Simulation summary

DFT-HSE06 run on zirconium(IV) oxide (ZrO2) (space group P42/nmc), Al at the Zr position, with the pure elements as reservoirs (remark: a hybrid suits this metal reservoir poorly; not checked against measurements) finished: defect formation energy ΔH_D,q (q = +3, E_F = E_V) = -0.15 eV
DFT-r2SCAN run on amorphous Ga2O3, Ga atom (bonded to 4 O; 3.31 Å from the defect) at interstitial H (charge -1; as a hydroxyl; nearest metals Ga at 2.4 Å, Ga at 2.4 Å, Ga at 2.9 Å, Ga at 3.3 Å and Ga at 3.4 Å) (remark: not checked against measurements; a learned potential made the glass; metals trap two of the electrons; includes a lasting rearrangement of the glass; without the cell's charged background, about 0.2 eV higher per unit of positive charge; with the core hole its sign may differ) finished: initial-state Ga 1s core-level binding energy shift relative to the Ga average in the defect-free film = 0.28 eV, initial-state contribution to the Ga 1s binding energy shift, referenced to the same atom with no defect present = 0.15 eV
RPBE on r2SCAN geometries run on TaTiN2 (space group I41/amd), diffusion of the Pd_N-Vac_N complex, an ordered alloy (remark: not checked against measurements) finished: impurity–vacancy binding energy (positive if attractive) = 0.38 eV
r2SCAN+rVV10 run on perovskite SrHfO3 with 1 Na for Sr and 1 F for O in 8 formula units, lowest arrangement found, stress-free, space group Pm (remark: not checked against measurements) finished: maximum O displacement from the ideal position = 0.51 angstrom, maximum F displacement from the ideal position = 0.54 angstrom
HSE06 (partly with r2SCAN force constants) + T-matrix run on diamond cubic elemental silicon, Pd interstitial, neutral (remark: not checked against measurements; rough, as an atom is too loosely held to be harmonic) finished: minimum resonant phonon-scattering frequency, sharp or broad, from the phase shifts δ(ω) = 1.1 THz
r2SCAN ΔSCF on r2SCAN+rVV10 geometries run on Si0.5Ge0.5(100) with all dimers as OH–Si–Ge–H, alternating in orientation along the row, Cl atom (bonded to Ge of the surface) of reacted Cl2 (split into Cl (on Ge) and Cl (on Si)), coverage 0.82 per nm² (remark: not checked against measurements; one random arrangement of the alloy; other products may be lower) finished: chemical shift ΔE_b of the chlorine 2p3/2 binding energy relative to chlorine bonded to chlorine in Cl2 vapour = -4.69 eV, initial-state term of ΔE_B(Cl 2p3/2) relative to Cl bonded to Cl in gaseous Cl2 = -2.02 eV, ΔBE_final-state(Cl 2p3/2) relative to Cl bonded to Cl in Cl2(g) = -2.67 eV
LAK with a full core hole on r2SCAN geometries run on InGaZnO4 (amorphous, low density, 5.24 g/cm³), O atom (neighbours Zn at 1.89 Å (which has 3 O), In at 2.11 Å (5 O), In at 2.17 Å (5 O); 2.7 Å from the defect) at an O vacancy (charge 0; the missing O was bonded to 2 Ga and 1 Zn; nearest metals Ga at 1.4 Å, Ga at 1.6 Å, Zn at 2.2 Å, Ga at 3.3 Å and In at 3.3 Å), 1 eV broadening, energy scale calibrated to ZnO's measured peak (remark: such values missed their lab check; a learned potential made the glass) finished: E_onset (O K-edge, σ = 0.25 Mb) = 531.37 eV, O K-edge XAS centroid (528–548 eV) = 538.10 eV, energy position of peak 1 of 2 in the O K-edge X-ray absorption near-edge structure = 533.0 eV, energy of the 2nd of 2 peaks in the O K-edge XANES = 536.5 eV
PBEsol on r2SCAN geometries run on potassium in place of an ruthenium atom in amorphous Ru70Ta30, mean over sites (remark: not checked against measurements; a learned potential made the glass; only 1 site gave a value; sites were chosen for an easy hop of the host's atom) finished: migration barrier into a neighboring Ru vacancy = 0.27 eV
DFT-r2SCAN run on amorphous In-Ga-Zn oxide (In:Ga:Zn = 2:1:3), Zn atom (bonded to 4 O and 1 H; to 4 O without the defect; 1.75 Å from the defect) at interstitial H (charge -1; as H on metal; nearest metals Zn at 1.5 Å, Zn at 1.8 Å, Zn at 1.9 Å, Zn at 2.9 Å and Zn at 3.4 Å) (remark: not checked against measurements; a learned potential made the glass; usually not the lowest form at this charge; includes a lasting rearrangement of the glass; without the cell's charged background, about 0.2 eV higher per unit of positive charge; with the core hole its sign may differ) finished: initial-state Zn 1s core-level binding energy shift relative to the Zn average in the defect-free film = 0.17 eV, initial-state contribution to the Zn 1s binding energy shift, referenced to the same atom with no defect present = -0.02 eV
r2SCAN + one-dimensional multiphonon theory with HSE06 coupling run on alpha-quartz silicon(IV) oxide, complex formed by Mg at the Si position and an O vacancy defect, net spin 0 μB at charge +2 and 1 μB at charge +1, in a metastable form at charge +1 (remark: it has rearranged away from the named sites; an unsure charge correction; one vibration describes it poorly; from an extrapolated curve; other routes probably dominate; such values missed their lab check badly, and real capture can be far faster) finished: electron-capture cross section of the +2 charge state at 300 K, direct multiphonon process = 6.7e-16 cm²
rev-vdW-DF2 run on bare tetragonal SrTiO3(001), SrO-ended, ordered monolayer of the phosphonic acid C18H39O3P (R-PO(OH)2 → RPO3H* + H*, R = octadecyl, H* on a surface anion), 2.2 molecules per nm², 2 per cell (remark: protons moved, so the layer isn't quite the equation's product; includes a rearrangement of the surface) finished: tail gauche bond count = 0 per cell, avg. no. of bonds to substrate = 5 per molecule, mean O_ads–Sr_surf bond length = 2.61 angstrom
rev-vdW-DF2//r2SCAN+rVV10 run on clean monoclinic ZrO2(-111) surface, reaction Zr(CF3COO)3* + CF3COOH(g) → Zr(CF3COO)4* + H* (on O) at a top Zr atom (originally bonded to 6 O), 1.33 nm² cell (remark: not checked against measurements; a state may be metastable) finished: ligand-uptake reaction energy = -0.91 eV
r2SCAN+rVV10//rev-vdW-DF2 run on the reaction HCOOH* → COOH* + H* on Mo(110) precovered with 1.8 CH2CHCHCH2 per nm², 1.12 nm² cell (remark: not checked against measurements; the layer has a lower arrangement that the search missed) finished: energy change of the surface reaction, each species adsorbed on its own = -0.80 eV
r2SCAN ΔSCF on r2SCAN+rVV10 geometries run on NH2/NH-terminated β-Si3N4(10-10) with 4.5 NH2 nm⁻² and 4.5 NH nm⁻², O atom (in O2; bonded to O; accepting an H bond from N) of reacted O3 (split into H2NO (with NH2 from the slab, with no bond to the surface) and O2 (on Si)), coverage 0.76 per nm² (remark: its lab check passed, but had no case like this; other products may be lower; less sure, as electrons probably drifted into a level that the hole pulls down) finished: O 1s core-level binding energy (CLBE, from the surface's pre-adsorption vacuum level, aligned to one measured peak) = 536.41 eV
RPBE + defect scattering theory run on CaAl2 (space group Fd-3m), rearranged configuration of C initially on the Ca site (remark: not checked against measurements; a host atom left its site as it relaxed) finished: residual resistivity increase per at.% of defects, dilute limit = 29.8 μΩ cm per at.%
r2SCAN+rVV10 run on single Rh adatom at an A step (with a square microfacet) of Au(111) (remark: this method missed its lab check on metal adatoms; one such structure, met by chance) finished: adsorption energy from the isolated gas-phase atom, surface-incorporated or rearranged configuration = -4.545 eV
rev-vdW-DF2//r2SCAN+rVV10 run on AlN(0001) with 0.75 ML OH and 0.25 ML H2O on the top-layer Al sites, etch step *Al + *OH + HI(g) → *Al-I + H2O(g) (HI turning OH into H2O), 1.00 nm² cell (remark: not checked against measurements; other bonds change too; the polar slab has an unscreened field; the surface is metastable, as it has a lower form) finished: E_rxn (non-interacting products minus non-interacting reactants) = -0.08 eV
LAK ΔSCF on r2SCAN geometries run on amorphous gallium zinc oxide with an atomic Ga:Zn ratio of 1:2, metal atom (of those within 4 Å) whose 1s level changes most at an O vacancy (charge +2) (remark: not checked against measurements; a learned potential made the glass; some sites include a lasting rearrangement of the glass) finished: site-to-site variation (1σ) in the Ga 2p core-level shift across the 6 sites where the atom in question is Ga = 0.45 eV
DFT-r2SCAN run on gallium vacancy near the heterointerface of pseudomorphic Al0.25Ga0.75N grown on GaN(0001), 3.5 Å into the Al0.25Ga0.75N from interface 2, the N face, (000-1), of GaN against Al0.25Ga0.75N, at a site bonded to 4 N (remark: one site in one model; a metastable level in HSE06; the defect moves or rebonds away from this site; includes a wider rearrangement of the stack; the same calculation in HSE06 missed its lab check) finished: E(+3/+2) − E_V, with E_V of GaN = 0.35 eV
rev-vdW-DF2 run on reaction ZrCpCl3* → ZrCl3* + (Cp)* on Al-terminated D023-ZrAl3(110) (remark: DFT didn't follow the whole path) finished: stretched Zr-C bond length in the TS geometry (bond breaking) = 3.56 angstrom, absolute value of the transition-state imaginary frequency, frozen slab = 37 cm⁻¹, net charge on the adsorbate at the saddle point (Bader partitioning) = -1.22 e, ZPE difference between transition state and initial state = -0.08 eV
HSE06-D3(BJ) on r2SCAN+rVV10 geometries run on stack of two WSSe monolayers with opposing dipoles (Se-W-S/S-W-Se) in the AbA BcB arrangement, under a vertical pressure of 8 GPa, sites lettered from the bottom, anions in capitals (remark: not checked against measurements) finished: out-of-plane potential difference (top minus bottom, in vacuum) = -150.8 mV
r2SCAN+rVV10//rev-vdW-DF2 run on HCO(ads) on Ru(0001) (1.9 CH3C5H4/nm² preadsorbed), 1.59 nm² cell (remark: the same calculation in rev-vdW-DF2 missed its lab check on clean surfaces; an adsorbed state may be short-lived) finished: formation energy (gas-phase references: CH4, H2O, H2) = 1.16 eV
rev-vdW-DF2//r2SCAN+rVV10 run on clean GaP(001)-2×4 with mixed dimers, reaction Sb(CH3)3(g) → Sb(CH3)2* + CH3* (dissociative adsorption; Sb(CH3)2 goes to the P atom and CH3 to the Ga atom) at the two atoms of one dimer (bare Ga and bare P), 2.36 nm² cell (remark: r2SCAN+rVV10 missed its lab check on barriers) finished: activation energy from the adsorbed state = 1.54 eV, relative energy of the TS (separated reactants = 0) = 0.71 eV, reverse activation barrier E_a,r = 1.76 eV
DFT-HSE06 run on an O vacancy with added H and F near the interface of Al2O3 on GaN(0001), 0.8 Å into the amorphous Al2O3 from interface 1, the Ga face, (0001), of GaN against Al2O3 (remark: one site in one model; this method missed its lab check) finished: E(+2/0) − E_V, with E_V of GaN = 2.38 eV
RPBE on r2SCAN geometries run on tungsten monocarbide (WC) (space group P-6m2), vacancy-assisted Zn migration, on C's site, paired with a vacancy of C (remark: the same calculation in r2SCAN missed its lab check) finished: E_a for diffusion at constant c_v = 2.35 eV
r2SCAN+rVV10 run on ZB AlN containing 8.33% lithium and 8.33% phosphorus (cation basis), stress-free, one quasi-random Al40Li4P4N48 cell (remark: not checked against measurements) finished: relative energy (wurtzite phase = 0) = -37.5 meV per formula unit
rev-vdW-DF2 run on atomic Br adsorbed on Sc/Si-terminated ScSi(010) (axes c < a < b) (remark: this method missed its lab check) finished: adsorption energy ΔE_ads (exothermic negative) = -4.36 eV, ΔE_form (ref. HBr(g) and H2(g)) = -2.68 eV
ωB97M-V//ωB97X-D3(BJ) run on gas-phase loss of THF from Mo(CO)5(thf), thf: tetrahydrofuran (remark: not checked against measurements) finished: bond dissociation energy at 0 K = 1.07 eV
DFT-PBEsol run on ceric oxide (CeO2) (space group Fm-3m), fluorite-type structure, in tension along [100], other stresses relaxed (remark: past the first instability in r2SCAN) finished: true stress in tension at 7.5% strain = 21.4 GPa, true stress in tension at 10% strain = 27.9 GPa, true stress in tension at 12.5% strain = 34.1 GPa, true stress in tension at 15% strain = 40.0 GPa, true stress in tension at 17.5% strain = 45.5 GPa, true stress in tension at 20% strain = 50.6 GPa
DFT-r2SCAN run on amorphous Ga-Zn oxide (Ga:Zn = 5:1), O atom (bonded to 3 Ga; 2.97 Å from the defect) at an O vacancy (charge +2; the missing O was bonded to 3 Ga; nearest metals Ga at 2.3 Å, Ga at 2.3 Å, Ga at 2.9 Å, Ga at 3.0 Å and Zn at 3.3 Å) (remark: such values missed their lab check; a learned potential made the glass; includes a lasting rearrangement of the glass; the sign means little, as η is near 1) finished: ¹⁷O quadrupole coupling constant (C_Q) = -4.51 MHz, asymmetry η_Q of the quadrupole coupling tensor = 0.99
PBEsol ΔSCF on r2SCAN geometries run on baddeleyite-type hafnium(IV) oxide, complex formed by F at the O position and Sc at the Hf position, charge 0, on the O site with 3 Hf at 2.04 to 2.14 Å, atom: Sc with 6 O at 2.05 to 2.31 Å and 1 F at 2.19 Å, part of the defect (remark: such values missed their lab check, which had only other elements) finished: Sc 2p core-level binding energy shift relative to substitutional Sc on the Hf site in charge state -1 = 0.50 eV
RPBE//rev-vdW-DF2 run on reaction Pt(acac)2(g) → Pt(s) + 3 C2H4(g) + 4 CO(g) + H2(g), acac: acetylacetonate (remark: this method missed its lab check, putting depositions too far uphill) finished: reaction energy (electronic) = 4.39 eV, reaction free energy ΔG(T = 200 °C, p_i = 1 bar for each gas) = -1.55 eV, reaction free energy ΔG(T = 300 °C, p_i = 1 bar for each gas) = -2.63 eV, reaction free energy ΔG(T = 400 °C, p_i = 1 bar for each gas) = -3.71 eV